Simulation summary

ordered Sn0.25Ge0.25Si0.5O2 (space group Immm, No. 71), under 12 GPa by GGA-PBEsol => conduction-band effective mass 0.34 m_0
ordered Mg0.5Zn0.5Se (space group R3m, No. 160) by GGA-PBEsol => conduction-band effective mass 0.13 m_0
α-GaO4P (space group P3_121, No. 152) by GGA-PBE => conduction-band effective mass 0.52 m_0
ordered Ba0.5Ca0.5TiO3 (space group P4/mmm, No. 123) by GGA-PBEsol => conduction-band effective mass 0.56 m_0
ordered Ba0.5Sr0.5ZrO3 (space group Fm-3m, No. 225), under 16 GPa by GGA-PBEsol => conduction-band effective mass 0.45 m_0
Cd2HgS3 (space group P3m1, No. 156), +2% equibiaxial strain in (0001), other strain components zero by GGA-PBEsol => conduction-band effective mass 0.04 m_0
ordered Mg2Ge0.5Sn0.5O4 (space group P2/m, No. 10) by GGA-PBEsol => conduction-band effective mass 0.31 m_0
CaP2Zn2 (space group P-3m1, No. 164), +1% equibiaxial strain in (0001) by DFT-LDA => conduction-band effective mass 0.31 m_0
ClCu3S3Te (space group R3m, No. 160), +1% equibiaxial strain in (11-20), other strain components zero by GGA-PBE => conduction-band effective mass 0.38 m_0
monoclinic HfO2 (space group P2_1/c, No. 14) by GGA-PBE => conduction-band effective mass 1.44 m_0
anatase-type O2Sn, constrained to the ZrO2 lattice by GGA-PBE => conduction-band effective mass 0.17 m_0 [measured: unstrained O2Sn (P42/mnm): electron mass 0.3 m_e (density-of-states)]
ordered Ge0.3Si0.7 (space group I-4m2, No. 119) by GGA-PBEsol => conduction-band effective mass 0.27 m_0
NaSbO3 (space group P4/mbm) by r²SCAN => conduction-band effective mass 0.36 m_0
F2Mg (space group P3_121, No. 152) by GGA-PBEsol => conduction-band effective mass 0.69 m_0
PbMg2I6 (space group R3m) by DFT-LDA => conduction-band effective mass 0.52 m_0
Ga3Se2Te (space group Cm, No. 8), -3.6% equibiaxial strain in (001) by PBE+D3(BJ) => conduction-band effective mass 0.25 m_0
CsTlCl3 (space group Fm-3m), +1% uniaxial strain along [110] by r²SCAN (remark: doubtful) => conduction-band effective mass 0.31 m_0
ordered Mg0.25Zn0.75O (space group P3m1, No. 156), -3.6% equibiaxial strain in (0001) by PBE+D3(BJ) => conduction-band effective mass 0.22 m_0
ordered GaP0.25As0.25Sb0.5 (space group I-4, No. 82) by PBEsol+D3(BJ) => conduction-band effective mass 0.05 m_0
Ga4N6ScY (space group Cm, No. 8) by GGA-PBEsol => conduction-band effective mass 0.47 m_0
InAlO3 (space group R3c), +1% biaxial strain in the (11-20) plane, other dimensions held by BLYP+D3 => conduction-band effective mass 0.29 m_0
NaLiNb2O6 (space group R3), at 2 GPa by GGA-PBEsol => conduction-band effective mass 1.41 m_0
AlC2ScZn (space group P-4m2, No. 115) by RPBE => conduction-band effective mass 0.21 m_0
SeTeW (space group P6_3mc, No. 186), uniaxial [11-20] strain of -1% by DFT-LDA (remark: doubtful) => conduction-band effective mass 0.42 m_0
ordered Ga0.5Al0.5Sb (space group P3m1, No. 156), uniaxial [11-20] strain of -0.75% by PBE+D3 => conduction-band effective mass 0.05 m_0
SnSiO4 (space group Cmmm) by RPBE+U => conduction-band effective mass 0.25 m_0
beta-quartz O2Si by GGA-PBE => conduction-band effective mass 0.52 m_0 [measured: O2Si (amorphous): electron mass 0.5 m_e (film, tunnelling effective mass, thermally grown thin oxide, Fowler-Nordheim tunnelling)]
MgHg2Zn3Se6 (space group P31m) by GGA-PBE => conduction-band effective mass 0.08 m_0
MgO3Si (space group R3c, No. 161), +2.4% equibiaxial strain in (0001), other strain components zero by GGA-PBE => conduction-band effective mass 0.40 m_0
MgO3Ti (space group R3m, No. 160) by GGA-PBE (remark: doubtful: the cell isn't fully relaxed) => conduction-band effective mass 0.42 m_0
Al2BaO6Ti (space group R32, No. 155) by GGA-PBE => conduction-band effective mass 1.05 m_0
PtS4Sn (space group Imma, No. 74), sheared by +1.5% between the [100] and [010] axes by GGA-PBEsol (remark: doubtful) => conduction-band effective mass 0.44 m_0